Simulation summary

Task: estimate the SCAN+rVV10 result for Re at the Si position in fluorite-type CoSi2 (1-in-16 replacement).
Answer: density of states within about 0.4 eV of the Fermi level 0.299 states/eV per atom

Task: estimate the DFT (r2SCAN) result for a neutral Y vacancy (20-fold site) in Y3Ir7B2 (space group C2/m) (36-atom cell).
Answer: density of states within about 0.4 eV of the Fermi level 0.729 states/eV per atom

Q: What does hybrid DFT (HSE06) give for monoclinic W4Mo2TaNb2 (space group C2/m, #12)?
A: The density of states within about 0.4 eV of the Fermi level is 0.392 states/eV per atom.

Task: estimate the HISS result for Ir at the Co position in cubic CoRuTaMg (space group F-43m, #216) (1-in-8 replacement).
Answer: density of states within about 0.4 eV of the Fermi level 0.047 states/eV per atom

Task: estimate the hybrid DFT (HSE06) result for Na at the Zr position in tetragonal InFe2Zr2 (space group P4/mbm, #127) (1-in-12 replacement).
Answer: density of states within about 0.4 eV of the Fermi level 0.462 states/eV per atom, spin polarisation near the Fermi level 0.23 %, net spin moment of the cell 28.53 μB and largest spin moment on one atom 3.131 μB

Q: What does HSE12 give for neutral interstitial In in tetragonal In8IrLa2 (space group P4/mmm, #123) (33-atom supercell)?
A: The density of states within about 0.4 eV of the Fermi level is 0.288 states/eV per atom.

Q: What does DFT (r2SCAN) give for Al substituting for Si (site 3 of 3) in Ge5Si3C6 (space group Cm) (1 in 9)?
A: The density of states within about 0.4 eV of the Fermi level is 0.130 states/eV per atom.

Task: estimate the HISS result for a neutral O-site vacancy (next to 3 Y and 1 Zr) in rhombohedral ZrY6O12 (space group R-3, #148) (38-atom supercell).
Answer: density of states within about 0.4 eV of the Fermi level 0.498 states/eV per atom

Q: What does OFR2 give for a neutral Ta antisite on the W site in trigonal Mo3WTaN5 (space group P3m1, #156) (40-atom supercell)?
A: The density of states within about 0.4 eV of the Fermi level is 0.457 states/eV per atom.

Task: estimate the DFT (PBEsol) result for a neutral Mg interstitial in CaMgZn2Al (space group I-4m2) (25-atom cell).
Answer: density of states within about 0.4 eV of the Fermi level 0.436 states/eV per atom

Q: What does DFT (r2SCAN) give for Rh substituting for Si in TaSi2 (space group P3112) (1 in 18)?
A: The density of states within about 0.4 eV of the Fermi level is 0.337 states/eV per atom.

Q: What does DFT (r2SCAN) give for a neutral Ti-site vacancy in trigonal Ti6N2O (space group P-31m, #162) (27-atom supercell)?
A: The density of states within about 0.4 eV of the Fermi level is 0.682 states/eV per atom.

Q: What does r2SCAN+rVV10 give for Cr at the Mo position (site 1 of 2) in tetragonal ordered NbW0.25Mo0.75 (space group P4/mmm, #123) (1-in-12 replacement)?
A: The density of states within about 0.4 eV of the Fermi level is 0.701 states/eV per atom.

Q: What does DFT (r2SCAN) give for Hf2FePdCu2Al2 (space group Pmm2)?
A: The density of states within about 0.4 eV of the Fermi level is 0.429 states/eV per atom and the largest spin moment on one atom is 1.959 μB.

Q: What does DFT (PBEsol) give for Re at the Mo position in rhombohedral AlAgMo3Nb3 (space group R3, #146) (16.7% Re doping)?
A: The density of states within about 0.4 eV of the Fermi level is 0.962 states/eV per atom.

Task: estimate the optB88-vdW result for a neutral Al-site vacancy (next to 8 Al, 3 Nb and 1 W) in monoclinic Al6WNb (space group C2/m, #12) (24-atom supercell).
Answer: density of states within about 0.4 eV of the Fermi level 0.257 states/eV per atom

Q: What does hybrid DFT (HSE06) give for Cu at the Co position (next to 4 Co, 4 Mn and 4 Ni) in tetragonal Ni3Co3Mn2 (space group P4mm, #99) (16.7% Cu doping) (remark: doubtful: the cell isn't fully relaxed)?
A: The density of states within about 0.4 eV of the Fermi level is 0.276 states/eV per atom, the spin polarisation near the Fermi level is -24.64 %, the net spin moment of the cell is 30.03 μB and the largest spin moment on one atom is 3.982 μB.

Task: estimate the BEEF-vdW result for Ag at the Au position (4-fold site) in orthorhombic GaAu2BaSi (space group Cmme, #67) (1-in-12 replacement).
Answer: density of states within about 0.4 eV of the Fermi level 0.505 states/eV per atom

Q: What does optB88-vdW give for Se at the Te position (7-fold site) in monoclinic Au2CuTe4 (space group C2/m, #12) (1-in-16 replacement)?
A: The density of states within about 0.4 eV of the Fermi level is 0.482 states/eV per atom.

Task: estimate the rev-vdW-DF2 result for Bi substituting for Ta in TiTaSn4 (space group I4/mcm) (1 in 4).
Answer: density of states within about 0.4 eV of the Fermi level 0.698 states/eV per atom

Q: What does r2SCAN+SOC give for Ag substituting for Mg in Mg2ScPd2 (space group P-3m1) (1 in 12)?
A: The density of states within about 0.4 eV of the Fermi level is 0.507 states/eV per atom.

Task: estimate the r2SCAN+SOC result for a neutral Au vacancy in Ti4AuC2Sb (space group P-6m2) (32-atom cell).
Answer: density of states within about 0.4 eV of the Fermi level 0.623 states/eV per atom

Q: What does DFT (r2SCAN) give for a neutral Y-site vacancy (next to 5 Bi and 1 Se) in tetragonal Bi4Y5Se (space group I4/m, #87) (30-atom supercell)?
A: The density of states within about 0.4 eV of the Fermi level is 0.162 states/eV per atom.

Q: What does r2SCAN+rVV10 give for rhombohedral Mn3CrS6 (space group R-3, #148)?
A: The density of states within about 0.4 eV of the Fermi level is 0.382 states/eV per atom, the spin polarisation near the Fermi level is 95.40 % and the largest spin moment on one atom is 4.120 μB.

Q: What does BEEF-vdW give for tetragonal Pd12Mn3Sb (space group P4/mmm, #123)?
A: The density of states within about 0.4 eV of the Fermi level is 0.747 states/eV per atom, the spin polarisation near the Fermi level is 3.53 % and the largest spin moment on one atom is 3.942 μB.

Q: What does optB88-vdW give for a neutral Nb-site vacancy (next to 6 Se) in trigonal WNbS2Se2 (space group P3m1, #156) (48-atom supercell)?
A: The density of states within about 0.4 eV of the Fermi level is 0.321 states/eV per atom.

Q: What does DFT (PBEsol) give for Sc2Pd2Pb (space group P4/mbm)?
A: The density of states within about 0.4 eV of the Fermi level is 0.511 states/eV per atom, the shear modulus (Hill average) is 37.82 GPa, the Young's modulus (Hill average) is 101.4 GPa, the elastic constant C11 is 162.1 GPa, the elastic constant C12 is 85.80 GPa and the elastic constant C13 is 79.14 GPa.

Task: estimate the DFT (r2SCAN) result for In at the Sb position in orthorhombic SnNiRhLaSb (space group Cmme, #67) (1-in-6 replacement).
Answer: density of states within about 0.4 eV of the Fermi level 0.546 states/eV per atom

Q: What does DFT (r2SCAN) give for Ga at the Zn position (next to 3 Pd) in hexagonal Zn2CuPdBa4 (space group P-6m2, #187) (1-in-8 replacement)?
A: The density of states within about 0.4 eV of the Fermi level is 0.848 states/eV per atom.

Task: estimate the DFT (r2SCAN) result for Ge at the Ga position (8-fold site) in triclinic Ga2LaSr (space group P-1, #2) (1-in-16 replacement).
Answer: density of states within about 0.4 eV of the Fermi level 0.675 states/eV per atom

Task: estimate the DFT-LDA result for a neutral Al vacancy in Ca3AuAl3Ge2 (space group P31m) (27-atom cell).
Answer: density of states within about 0.4 eV of the Fermi level 0.283 states/eV per atom

Q: What does DFT (r2SCAN) give for Ga at the Ge position in orthorhombic MgPt7Ge2Bi2 (space group Fmmm, #69) (1-in-4 replacement)?
A: The density of states within about 0.4 eV of the Fermi level is 0.516 states/eV per atom.